{"compound": "monoclinic SiGeCO6", "space_group": "No. 3", "method": "HSE06@PBE", "calculated smallest direct gap [eV]": 6.198}
{"compound": "cubic Al4Sb3As", "space_group": "No. 215", "method": "PBE", "hole mass (harmonic mean over directions) [m_e]": 0.165, "shear modulus (Hill average) [GPa]": 30.88, "Young's modulus (Hill average) [GPa]": 77.56, "elastic constant C11 [GPa]": 82.07, "elastic constant C12 [GPa]": 38.43}
{"compound": "orthorhombic Fe4STe3", "space_group": "No. 25", "system": "-1% (100) biaxial strain", "method": "BLYP", "remark": "doubtful: it relaxed to a cell whose proportions differ from the given one's by over 8%", "volume [Å³/atom]": 24.9}
{"compound": "orthorhombic W2IrAg", "space_group": "No. 25", "method": "PBE", "energy of formation [eV/atom]": 0.24}
{"compound": "TiPdNi2Si4", "space_group": "Pm", "system": "-2% biaxial strain in the (001) plane", "method": "revPBE", "volume [Å³/atom]": 13.8}
{"compound": "tetragonal Bi2TiAlO6", "space_group": "No. 123", "method": "PBE", "density [g/cm³]": 8.296, "mean distance to the nearest neighbour [Å]": 2.074, "lattice constant a [Å]": 3.895, "lattice constant c [Å]": 7.768, "mean distance from the Bi site to its 12 nearest neighbours [Å]": 2.753}
{"compound": "Li12TeMoN8", "space_group": "P-4m2", "method": "HSE06@PBE", "calculated band gap [eV]": 3.88}
{"compound": "trigonal Cd3Zn3SSe5", "space_group": "No. 156", "method": "Stillinger-Weber (force field)", "lowest optical phonon at the zone centre (negative if imaginary) [cm⁻¹]": 36.95}
{"compound": "Hf2WSiO8", "space_group": "I-4m2", "method": "PBEsol", "remark": "without LO-TO splitting", "top optical phonon [cm-1]": 940}
{"compound": "orthorhombic Cd2CrPO6", "space_group": "No. 63", "method": "PBE+U", "energy of formation [eV/atom]": -1.99}
{"compound": "rhombohedral In2Al3As5", "space_group": "No. 160", "system": "-4.5% (0001) biaxial strain", "method": "PBEsol", "remark": "doubtful", "mean electron mass [m_e]": 0.06}
{"compound": "HfZrBi2Br2", "system": "isolated sheet, biaxially strained in plane by +1.5%", "method": "PBE", "work function [eV]": 4.26}
{"compound": "tetragonal Mn3Co6Ga2Si", "space_group": "No. 139", "method": "PBE", "net moment [μB/atom]": 1.09}
{"compound": "fluorite-type CoSi2", "system": "biaxially strained by +2% in the (001) plane, cell otherwise fixed", "method": "PBE", "density of states within about 0.2 eV of the Fermi level [states/eV per atom]": 0.358, "mean Fermi velocity [10⁵ m/s]": 7.232}
{"compound": "trigonal Cd2HgZnTe4", "space_group": "No. 156", "system": "P3m1 atomic arrangement with 10% mixed pairs", "method": "LAK", "calculated band gap [eV]": 0.55}
{"compound": "orthorhombic TiPO4", "space_group": "No. 63", "system": "-1% (010) biaxial strain", "method": "PBEsol", "remark": "doubtful", "density of states within about 0.4 eV of the Fermi level [states/eV per atom]": 0.261}
{"compound": "orthorhombic TiSiO4", "space_group": "No. 65", "method": "GW (G0W0@PBE)", "calculated band gap [eV]": 2.82}
{"compound": "hexagonal Pt2Ge", "space_group": "No. 194", "system": "at 15 gigapascals", "method": "SCAN", "density of states within about 0.2 eV of the Fermi level [states/eV per atom]": 0.584}
{"compound": "SrPdCdCu", "space_group": "F-43m", "method": "LDA (VWN)", "density of states within about 0.2 eV of the Fermi level [states/eV per atom]": 0.378, "mean Fermi velocity [10⁵ m/s]": 8.460}
{"compound": "cubic SrHfO3", "space_group": "Pm-3m", "method": "LAK", "Poisson's ratio (Hill average)": 0.248, "longitudinal speed of sound in a polycrystal [km/s]": 6.567, "transverse speed of sound in a polycrystal [km/s]": 3.803, "elastic Debye temperature [K]": 520.6, "experiment": "SrHfO3 (orthorhombic perovskite, Pnma): longitudinal speed of sound 6118 m/s (ceramic, 298 K, 91% dense, ultrasonic pulse-echo), transverse speed of sound 3531 m/s (ceramic, 298 K, 91% dense, ultrasonic pulse-echo), Debye temperature 490 K (ceramic, from elastic constants, 91% dense, ultrasonic pulse-echo)"}
{"compound": "orthorhombic SnGeO2S2", "space_group": "No. 65", "system": "at 16 gigapascals", "method": "LDA", "calculated band gap [eV]": 0.00}
{"compound": "trigonal Ag5LiF6", "space_group": "No. 164", "system": "-3% (0001) biaxial strain", "method": "PBE+D4", "calculated band gap [eV]": 0.00}
{"compound": "trigonal TiPtSe2Te2", "space_group": "No. 164", "system": "at 3 gigapascals", "method": "LDA", "density of states within about 0.2 eV of the Fermi level [states/eV per atom]": 0.656, "largest spin moment on one atom [μB]": 0.001}
{"compound": "tetragonal GeSiS4", "space_group": "No. 82", "system": "+3.6% [110] uniaxial strain, lateral dimensions fixed", "method": "HSE06", "calculated smallest direct gap [eV]": 3.662}